Crystal; Space group; Case; Theory; Result
monoclinic KBaInP2; C2/m, #12; -; r2SCAN+rVV10; "density 3.86 g/cm³; cohesive energy 3.38 eV/atom"
NiTi8O18; C2/m; -; r2SCAN meta-GGA; "density 4.01 g/cm³; energy above competing phases 45 meV/atom; cohesive energy 6.47 eV/atom"
monoclinic CoOs3As8; P2/m, #10; -; r2SCAN meta-GGA; "density 10.21 g/cm³; cohesive energy 4.58 eV/atom; states at Fermi level 0.097 per eV per atom"
Pt3AlSi5; Imm2; -; r2SCAN meta-GGA; "density 8.68 g/cm³; energy above competing phases -13 meV/atom; cohesive energy 5.47 eV/atom; states at Fermi level 0.14 per eV per atom"
trigonal RhSn4; P3_121, #152; -; r2SCAN meta-GGA; "density 8.23 g/cm³; energy above competing phases 25 meV/atom; cohesive energy 3.92 eV/atom; states at Fermi level 0.34 per eV per atom"
monoclinic Hg3CdTe2S2; C2, #5; -; r2SCAN+rVV10; "density 7.21 g/cm³; energy above competing phases 58 meV/atom; cohesive energy 2.12 eV/atom"
orthorhombic ThTcCoSi2; Cccm, #66; -; r2SCAN meta-GGA; "density 8.87 g/cm³; energy above competing phases -10 meV/atom; cohesive energy 5.98 eV/atom; states at Fermi level 0.59 per eV per atom"
triclinic NaMgAl13Te20; P1, #1; -; r2SCAN+rVV10; "density 4.41 g/cm³; energy above competing phases 10 meV/atom; cohesive energy 3.49 eV/atom"
trigonal KSi18C18H12Br; P312, #149; -; r2SCAN meta-GGA; "density 2.37 g/cm³; energy above competing phases 49 meV/atom; cohesive energy 5.31 eV/atom"
triclinic Ta6V2Os8Ir8Zn8H; P1, #1; NM calculation; r2SCAN meta-GGA; "density 16.97 g/cm³; cohesive energy 6.23 eV/atom; states at Fermi level 0.318 per eV per atom"
triclinic LiCd2Al5Te10; P1, #1; -; r2SCAN+rVV10; "density 4.78 g/cm³; energy above competing phases 6 meV/atom; cohesive energy 3.28 eV/atom"
tetragonal Be2SnSiAs4; I-4, #82; -; r2SCAN+rVV10; "density 4.73 g/cm³; energy above competing phases 14 meV/atom; cohesive energy 3.80 eV/atom"
tetragonal Mg2SiSe4; I-4, #82; -; r2SCAN+rVV10; "density 3.70 g/cm³; energy above competing phases 72 meV/atom; cohesive energy 3.76 eV/atom"
trigonal Ba2MnPd2; P-3m1, #164; -; r2SCAN meta-GGA; "density 5.37 g/cm³; energy above competing phases 43 meV/atom; cohesive energy 3.55 eV/atom; states at Fermi level 0.39 per eV per atom"
monoclinic Ba3AgWO6F; P2_1, #4; -; r2SCAN meta-GGA; "density 6.86 g/cm³; energy above competing phases 61 meV/atom; cohesive energy 5.59 eV/atom"
triclinic Nd28C2O41; P-1, #2; -; r2SCAN meta-GGA; "density 7.10 g/cm³; energy above competing phases 24 meV/atom"